Task: estimate the SevenNet-l3i5 (machine-learned potential) result for CaBa3O8 in R-3.
Answer: atomic volume 17.5 A^3/atom